Fe₃Se₄ (triiron tetraselenide) (R-3), sulfur incorporated on the selenium sublattice (4-fold site), sublattice concentration 1/16 / N12 (remark: doubtful: the average over energy may be far from the value at the Fermi level itself, and can even change the other way) / D(E) averaged from about 0.4 eV below to about 0.4 eV above EF: 0.714 states/eV per atom / degree of spin polarisation around EF: -1.92 %
La4Pd2Sn5 (C2/m), Ca substituting for La (15-fold site), 1 in 12 / hybrid DFT (HSE06) / D(E) averaged from about 0.4 eV below to about 0.4 eV above EF: 0.390 states/eV per atom